Task: estimate the PBEsol result for HgSn3SbAs (010) in #11 (t_film = 4.1 Å) (remark: doubtful).
Answer: density of states within about 0.2 eV of the Fermi level 0.296 states/eV per atom

Q: What does PBEsol give for the (110) facet of Pt-Ni compound Pt3Ni5 in #123 (t_film = 3.8 Å)?
A: The net magnetic moment is 0.63 μB per atom.

Task: estimate the LDA result for the bismuth gallium oxide BiGaO3 in #26.
Answer: mean electron effective mass 0.42 electron masses

Task: estimate the r2SCAN+SOC result for Hf substituting for Cr in C15 NbCr2 in Fd-3m (25% Hf).
Answer: density of states within about 0.4 eV of the Fermi level 0.700 states/eV per atom

Q: What does r2SCAN+rVV10 give for the (11-20) facet of K-Mg-Cd-Sn compound K4MgCdSn2 in #187 (t_film = 5.2 Å) (remark: doubtful: it includes the strain energy of another functional's geometry)?
A: The surface energy is 0.32 J/m².

Q: What does MACE-MPA-0 (machine-learned potential) give for Ru at the Ir position (Ru(Ir)) in Ir-Ni-Ga compound Ir2NiGa in #225 (1 out of 16)?
A: The substitution energy is 0.13 eV.

Task: estimate the optPBE-vdW result for Sn6Sb2TeSe3 in P-1.
Answer: density of states within about 0.4 eV of the Fermi level 0.493 states/eV per atom

Task: estimate the r²SCAN result for a neutral Ta vacancy (Vac(Ta)) (14-fold site) in Ta-V compound Ta4V3 in #191 (28-atom host supercell).
Answer: density of states within about 0.4 eV of the Fermi level 1.032 states/eV per atom

Task: estimate the HSE06 result for the (010) surface of K2AgVS4 in Fddd (12.8 Å film).
Answer: electron affinity 3.45 eV

Q: What does PBEsol give for Hf2Co3Al in P63/mmc?
A: The formation energy is -0.51 eV per atom.

Task: estimate the rev-vdW-DF2 result for the (10-10) facet of Nb-Ir compound NbIr3 in #194 (t_film = 9.6 Å) (remark: doubtful: it includes the strain energy of another functional's geometry).
Answer: surface energy 3.31 J/m²

Task: estimate the PET-OMAD-S (machine-learned potential) result for a neutral Al vacancy (V(Al)) (site 3 of 3) in gallium aluminum arsenide GaAl5As6 in #25 (24-atom supercell, elemental reference states).
Answer: formation energy 3.73 eV